Calculated properties

compound  case  theory  density of states within about 0.4 eV of the Fermi level [states/eV per atom]
half-Heusler MgNiSb  substitutional Cd impurity at the Mg site, doped with 12.5% cadmium  DFT-LDA  0.472